DFT results

monoclinic PbSn4SiO12P2 (Cc, no. 9)
functional: r2SCAN+rVV10
energy of formation: -2.1 eV per atom

rhombohedral BeCu3Li2 (R-3m, no. 166)
functional: r2SCAN meta-GGA
energy of formation: 0.0 eV per atom

orthorhombic TcScY2 (Pnma, no. 62)
functional: r2SCAN meta-GGA
energy of formation: -0.1 eV per atom

rhombohedral Pd3K2O4 (R-3m, no. 166)
functional: DFT (PBEsol)
energy of formation: -0.8 eV per atom

K3(NO2)2I (Cm)
functional: r2SCAN meta-GGA
energy of formation: -1.1 eV per atom

monoclinic MoTa2H2 (C2/m, no. 12)
functional: r2SCAN meta-GGA
energy of formation: -0.1 eV per atom

hexagonal AuYGe (P63mc, no. 186)
functional: r2SCAN meta-GGA
energy of formation: -0.9 eV per atom

KCu4As2 (R-3m)
functional: r2SCAN meta-GGA
energy of formation: -0.2 eV per atom